* C9H6Br3N (P-1): r²SCAN+rVV10 hole eff. mass (5° from [101̄]) 3.0 m₀, hole eff. mass (15° from [110]) 4.0 m₀, hole eff. mass (17° from [11̄1]) 11 m₀
* ThH₂S (Pmmn): r²SCAN m_h* along c 0.31 m₀, hole eff. mass (b direction) 0.91 m₀, hole effective mass along a 2.8 m₀
* CdCo(AsO₄)(OH) (Pnma): r²SCAN+U hole eff. mass (b direction) 1.2 m₀, hole effective mass along a 49 m₀
* PbPtTiO₆ (P3̄1c): r²SCAN m_h* (ab plane) 5.0 m₀, m_h* along c 1.5 m₀